According to HSE06+D3, ordered Ga0.75Al0.25Se0.75S0.25 in P3m1 (+1.5% biaxial strain in the (0001) plane) has a calculated energy band gap of 1.84 eV. At the r²SCAN level, W6Cu7 in R-3m shows a density of states within about 0.4 eV of the Fermi energy of 0.667 states/eV per atom, a polycrystalline shear modulus in the Voigt-Reuss-Hill approximation of 82.02 GPa, a Young's modulus (Voigt–Reuss–Hill average) of 222.5 GPa, an elastic tensor component C11 of 352.2 GPa, an elastic tensor component C12 of 247.0 GPa and an elastic tensor component C13 of 168.0 GPa. At the PET-OMat-S (machine-learned potential) level, CoSi2 in C2/m shows a bulk modulus B of 150 GPa. Experiment gives CoSi2 (Fm-3m) a bulk modulus of 158 GPa (298 K, 660 A film on Si(100), from fitted C11 and C12, Brillouin scattering). According to PET-OMat-S (machine-learned potential), MnCo5Ga6 in Cmmm has a lowest zone-center optical phonon frequency (negative if imaginary) of 94.68 cm⁻¹. At the DFT-LDA level, MgIrLi2 in I4/mmm shows an average volume per atom of 13.8 Å^3/atom. According to HSE06@PBE, Cs3Cl2Br in P-6m2 (-0.8% uniaxial strain along [0001]) has a calculated Eg^dir of 5.737 eV. At the r²SCAN level, La2Rh4FeBi3 in P-4m2 (remark: not the ground state) shows an elastic tensor component C13 of 110.6 GPa, an elastic tensor component C33 of 153.5 GPa, an elastic tensor component C44 of 32.84 GPa, a max. atomic spin moment ms of 3.249 Bohr magnetons, a νH of 0.398 and a speed of sound (longitudinal, polycrystalline) of 3.677 km/s. According to r²SCAN+SOC, A15 V3Sn (-1.5% biaxial strain in the (111) plane) (remark: doubtful: the average over energy may be far from the value at the Fermi level itself, and can even change the other way) has a density of states within about 0.2 eV of the Fermi energy of 1.350 states/eV per atom. According to DFT-LDA, Cd4MnPd5 in P4/mmm (no spin) has an average volume per atom of 15.1 Å^3/atom. According to MS2, YTiPt2 in P4/mmm (on the lattice of YHfPt2) has a density of states within about 0.2 eV of the Fermi energy of 0.768 states/eV per atom and a mean magnitude of the group velocity on the Fermi surface of 3.896 10⁵ m/s. At the AM05 level, Mn4FePtPd4 in P4mm (remark: not the ground state; doubtful: it includes the strain energy of another functional's geometry) shows an E_form of -0.03 eV/atom. At the HSE level, Cu2SnTe3 in Cmc21 (+1% biaxial strain in the (001) plane) (remark: doubtful) shows a calculated Eg^dir of 0.490 eV. At the PET-OMAD-S (machine-learned potential) level, Zn2Si in Fm-3m shows an E_form of 0.10 eV/atom. At the TPSS level, B4NP2As in P3m1 shows an E_form of -0.08 eV/atom. At the GFN1-xTB (tight binding) level, CV2 in P-3m1 (+2% biaxial strain in the (11-20) plane, other dimensions held) shows a strain energy of 13.64 meV per atom and a direction-averaged in-plane stress σip (positive for tension) of 5.366 GPa. At the GGA-PBEsol level, Cu2Ni3Sn2 in C2/m (-0.75% biaxial strain in the (001) plane) shows an average volume per atom of 15.3 Å^3/atom. According to r²SCAN, Ta5Mn4Fe in P4/mmm (at 16 GPa) has a lattice parameter a of 2.994 Å, a c-axis lattice parameter of 14.92 Å, a crystallographic density Dx of 14.65 g/cm^3, a nearest-neighbor distance averaged over all atoms of 2.586 Å and an average distance from the Fe site to its 8 nearest neighbors of 2.592 Å. According to DD-r²SCANH, C10H6Cl2N2S2 in P-1 (at 4 GPa) has a calculated Eg^dir of 4.097 eV. At the r²SCAN level, LiNa2VSe4 in I-42m shows a hole effective mass mh* harmonically averaged over directions of 0.726 m₀. According to r²SCAN, Zr3NiLiCuAl3 in P-62c (at 12 GPa) has a volume change of -8.350 %. According to MACE-MPA-0 (machine-learned potential), inverse spinel Mg2TiO4 in Imma (+3% biaxial strain in the (010) plane) has an average volume per atom of 11.5 Å^3/atom. At the SCAN+rVV10 level, Sc2Zn3Si in Fmmm shows a density of states within about 0.4 eV of the Fermi energy of 0.508 states/eV per atom. At the r²SCAN level, ReO3-type WO3 (at 10 GPa) (remark: doubtful) shows a hole effective mass mh* harmonically averaged over directions of 1.606 m₀. According to HSE, K2Mg2SbBi in I-4m2 has an E_form of -0.63 eV/atom. According to r²SCAN, PtCo3Al4 in P4/mmm has an elastic tensor component C33 of 287.8 GPa, an elastic tensor component C44 of 129.7 GPa, a νH of 0.253, a speed of sound (longitudinal, polycrystalline) of 6.600 km/s, a transverse wave speed cT in a polycrystalline solid of 3.793 km/s and a Debye characteristic temperature from elastic data of 547.4 K. According to MACE-MPA-0 (machine-learned potential), Zr2FeAl3 in P63/mmc (remark: not the ground state) has a lowest zone-center optical phonon frequency (negative if imaginary) of 76.86 cm⁻¹. According to HSE, CsRbPdC2 in P3m1 has a calculated energy band gap of 2.56 eV. According to BEEF-vdW, TiMnO4 in P21/c (+2% biaxial strain in the (001) plane) has a magnetic moment of 0.00 μ_B/atom. At the r²SCAN level, LaGa2 in P6/mmm (+2% uniaxial strain along [1-100]) shows a lowest zone-center optical phonon frequency (negative if imaginary) of 57.90 cm⁻¹. At the PBEsol+DMFT level, V2ClI5 in Amm2 shows a largest long-lived d-shell local moment in the paramagnetic state of 2.092 Bohr magnetons and a maximum short-time (τ = 0) d-shell moment of 2.443 Bohr magnetons. According to vdW-DF, TiSn2S6 in P-31m has an average volume per atom of 24.4 Å^3/atom. According to BEEF-vdW, Ba2ZnAg3Sn4 in P-4m2 has a calculated energy band gap of 0.00 eV.